crystal  symmetry  case  functional  remark  result
Rh₈V (110)  I4/mmm, #139  11.3 Å thick  WC  -  near-Fermi-level density of states (DOS, window half-width ≈ 0.2 eV) 1.351 states/eV per atom
Ti2Fe  I4/mmm  -  CHGNet 0.3.0 (machine-learned potential)  -  volume per atom 14.5 Å³ per atom
Co2Pt  I41/amd  (001) surface, 11.0 Å film  DFT-r2SCAN  doubtful  spin polarization near the Fermi level -69.52 %
Cr2AsPS8  Cm  -  r²SCAN+rVV10  -  mean interatomic distance between phosphorus and its 4 nearest neighbouring atoms 2.060 Å; mean interatomic distance between arsenic and its 4 nearest neighbouring atoms 2.180 Å
ordered Ba₀.₅Ca₀.₅As  P6̄m2, #187  -  DFT-HSE06  doubtful: it includes the strain energy of another functional's geometry  heat of formation -1.23 eV per atom
Pt₂B  P6₃/mmc, #194  Ti_Pt, on 1 of 16 sublattice sites  MS0  -  near-Fermi-level density of states (DOS, window half-width ≈ 0.4 eV) 0.500 states/eV per atom
Al₃AsSb₂  I4̄m2, #119  -  DFT-PBEsol  without LO-TO splitting  top zone-centre optical mode 349 cm^-1
Cs₃H₂Br  P3̄m1, #164  neutral V_H, 24-atom host supercell  DD-r²SCANH  -  computed largest spacing between adjacent energy levels near the Fermi level 2.826 eV; computed E_gap (HOMO-LUMO) 2.069 eV; net spin magnetisation per cell 1 μ_B; maximum atom-resolved spin moment 0.016 μ_B